First-principles data

## Zr₂Si contact to GaN (101̄0)
r2SCAN with HSE06 band edges results
remark: this method failed its lab check
n-type Schottky barrier height: 0.81 eV
p-type Schottky barrier height: 2.34 eV

## Sn (100)/Ti-terminated Ti₅Si₃ (0001) interface
r2SCAN+rVV10 results
ideal work of separation (W_sep): 2.47 J m-2
adhesion energy Wad (capped at twice the metal's surface energy): 1.19 J m-2
Young–Dupré contact angle: 0 degrees
equilibrium interfacial distance d0: 1.42 angstrom

## Rh in the Ru matrix (T = 900 K)
DFT (r2SCAN) results
free energy of solute segregation to grain boundaries: -0.189 eV
minimum segregation energy: -0.240 eV
solute-induced volume change ΔV per solute atom: 0.180 Å^3

## crystalline HfVN2 on amorphous HfO2 with 2 O/nm² between them
DFT (r2SCAN) results
remark: a learned potential made the glass; this method failed its lab check
Φm,eff: 3.904 eV

## film of ZrW₂ (110) on BaB₂Se₆ (001)
r2SCAN+rVV10 results
remark: this method failed a lab check: work of separation
separation work: 2.98 J m-2

## Ti_Ni at the B-type NiSi₂(111)/Si(111) interface, 1.95×10¹⁴ per cm²
DFT (r2SCAN) results
remark: another sort of site lies lower; an idealized interface; this method failed its lab check
interstitial site energy in the bulk-like region of Si, referenced to the main interfacial site: 0.71 eV
ΔE (substituting for Ni in NiSi₂ atomic layer 2, relative to the main interface site): 0.00 eV
energy relative to the main interface site (Si site, third atomic layer of NiSi₂): -1.28 eV
energy for Ni-site substitution in the NiSi₂ interior with respect to the main interfacial site: 0.18 eV
energy for Si-site substitution in the NiSi₂ interior with respect to the main interfacial site: -1.39 eV

## B-for-Al or B-for-Ga substitution at the heterointerface of Al₀.₂₅Ga₀.₇₅N on (0001)-oriented GaN, 2.85×10¹⁴ per cm²
hybrid DFT (HSE06) results
energy for Ga-site substitution in the GaN interior with respect to the main interfacial site: 0.08 eV
energy change on moving the impurity from the main interface site to the Ga site in the first atomic layer of GaN: 0.01 eV
ΔE (substituting for Al in Al₀.₂₅Ga₀.₇₅N atomic layer 2, relative to the main interface site): 0.00 eV
energy for Al-site substitution in the Al₀.₂₅Ga₀.₇₅N interior with respect to the main interfacial site: -0.05 eV

## LaPd₃ contact to AlGaSb₂ (001)
DFT (r2SCAN) results
interfacial energy σ: -0.63 J m-2

## film of ZrSiO₄ (110) on Mo (110)
r2SCAN+rVV10 results
remark: this method missed its lab check
out-of-plane static dielectric constant of the film: 12.4

## Bi₁₂SiO₂₀ (110) deposited on Ag₂BaS₂ (101̄1)
r2SCAN+rVV10 with HSE06 band edges results
VBO (Bi₁₂SiO₂₀ relative to Ag₂BaS₂): -1.12 eV

## film of MgAl₂O₄ (110) on IrO₂ (100)
r2SCAN+rVV10 results
remark: an idealized interface; this method failed its lab check
relaxed-ion inverse interface capacitance: -0.2 m²/F
relaxed-ion equivalent oxide thickness change ΔEOT: -0.1 angstrom

## AuGa on O-terminated diamond(111)
DFT (r2SCAN) results
interfacial energy σ: -3.36 J m-2

## Yb₃Ge₅ contact to diamond (110)
r2SCAN with HSE06 band edges results
remark: this method failed its lab check
n-type Schottky barrier height: 4.14 eV
p-type Schottky barrier height: 1.16 eV

## germanium impurity on the Si site at the C49 TiSi₂(021)/Si(110) interface, 1.19×10¹⁴ per cm²
hybrid DFT (HSE06) results
remark: an idealized interface; the same calculation in r2SCAN failed its lab check
change in n-type Schottky barrier height (doped − undoped): -0.01 eV

## HfTe₂ (0001)/Ca₃AsN (110)
r2SCAN+rVV10 with HSE06 band edges results
remark: this method failed a lab check: a barrier's change between two metals on one substrate
n-type Schottky barrier height: 1.59 eV
p-type Schottky barrier height: 0.04 eV

## W (110)/TiSi (210) interface
r2SCAN+rVV10 results
ideal work of separation (W_sep): 4.40 J m-2
adhesion energy Wad (capped at twice the metal's surface energy): 4.40 J m-2
Young–Dupré contact angle: 83 degrees
equilibrium interfacial distance d0: 1.89 angstrom